Formula	Case	Theory	Remark	log10 of the rate constant from the adsorbed state in s⁻¹ at 250 °C
a-HfO2 (6.7 OH/nm²)	reaction Ge2H6 → Ge2H5* + H* (with the H going to the surface's O), cell footprint 1.19 nm², gas pressure set to 10 Pa	transition-state theory on HSE06-D3(BJ)//r²SCAN+rVV10	r2SCAN+rVV10 missed its lab check on sticking probabilities; one patch of a glass that a learned potential made; other bonds change too; with estimated vibrations	5.2